{"compound": "hydroxylated (101) face of α-cristobalite SiO2 with 4.9 OH nm⁻² present as single silanols", "system": "band of the O-H stretch of weakly hydrogen-bonded OH bonded to Si (the higher in wavenumber of 2 such; one mode per cell) at the reacting site after the step Zn-O-H* + HfCl4 → Zn-O-HfCl3* + HCl (earlier: ZnMe2 binds at O-H and loses Me as CH4, then H2O replaces the grafted group's Me with OH, releasing CH4), simulation cell of 1.6 nm²", "method": "rev-vdW-DF2", "remark": "not checked against measurements; the product may have lower forms", "infrared intensity (per cell, field normal to the surface) [km/mol]": 2.4}